Computed values

We ran optB88-vdW on neutral Zn on the vanadium site in VCuZn6 in P4/mmm (periodic cell with 32 atoms) and found that its N(E) within ~0.4 eV of EF is 0.382 states/eV per atom, its near-EF spin polarization is 10.83 %, its M_tot per cell is 2.559 μ_B and its largest on-site spin moment is 1.257 μ_B.